DFT results

crystal & space group & system & experiment & method & remark & result \\
\hline
HfZr$_{2}$Ti$_{2}$N$_{5}$ (001) & Immm, No. 71 & 15.6 Å film & - & r2SCAN & - & average distance from each atom to its closest neighbor 2.163 Å; film thickness (nucleus to nucleus) 14.09 Å; minimum nearest-neighbour distance 2.008 Å \\
InGa$_{4}$Bi & - & (11$\bar{2}$0) thin film, about 7 Å thick, with Sn for the outermost Ga & - & HSE06 & doubtful & N(E) within ~0.2 eV of E$_{F}$ 0.457 states/eV per atom \\
CoPt$_{3}$ (100) & I4/mmm, No. 139 & 7.6 Å film & - & r2SCAN+rVV10 & - & magnetic moment per atom 0.8 μ_B/atom \\
Ag$_{2}$GeS$_{3}$ & Cmc2$_{1}$, No. 36 & B$_{\mathrm{Ge}}$ center, 1 in 6 & - & r2SCAN & - & unit cell dimension a 11.54 Å; length of lattice vector b 7.034 Å; unit-cell edge length c 6.363 Å; average distance from the dopant site to its 4 nearest neighbors 1.954 Å; per-atom volume change ΔV/V$_{0}$ -3.774 % \\
PtAuB$_{2}$ & F222, No. 22 & - & - & r2SCAN & - & average distance from each atom to its closest neighbor 1.938 Å; mean bond length at the Pt site for 4-fold coordination 2.204 Å; mean bond length at the Au site for 4-fold coordination 2.204 Å \\
Be$_{17}$Hf$_{2}$ & R$\bar{3}$m, No. 166 & Ta$_{\mathrm{Hf}}$ center, 1 in 4 & - & WC & - & N(E) within ~0.4 eV of E$_{F}$ 0.159 states/eV per atom \\
AgZn$_{4}$ (001) & Immm, No. 71 & 20.4 Å film & - & r2SCAN & - & N(E) within ~0.2 eV of E$_{F}$ 0.325 states/eV per atom \\
Zr$_{2}$TiSe$_{3}$Te$_{3}$ & P3m1, No. 156 & P$_{\mathrm{Se}}$ center (site 3 of 3), 1 in 12 & - & LDA & - & N(E) within ~0.4 eV of E$_{F}$ 0.314 states/eV per atom \\
Ag7Al & P4/mmm & - & - & OFR2 & doubtful & N(E) within ~0.4 eV of E$_{F}$ 0.301 states/eV per atom \\
HCuTlSeO$_{5}$ & P2$_{1}$/m, No. 11 & - & - & r2SCAN+rVV10 & not the ground state & max. atomic spin moment m$_{s}$ 0.685 μ_B \\
Au$_{2}$Cu$_{3}$ (0001) & R$\bar{3}$m, No. 166 & 14.3 Å film & Cu0.6Au0.4 (alloy): mean surface energy 0.93 J/m² (1123 K) & HSE06 & doubtful: it includes the strain energy of another functional's geometry & E$_{surf}$ 1.2 J/m2 \\
Sn$_{3}$Ge$_{9}$Si$_{2}$ & P1, No. 1 & neutral V$_{\mathrm{Ge}}$ center (site 2 of 9), 28-atom cell, from the pure elements & - & rev-vdW-DF2 & doubtful: it includes the strain energy of another functional's geometry & defect formation enthalpy ΔH$_{f}$ 1.3 eV \\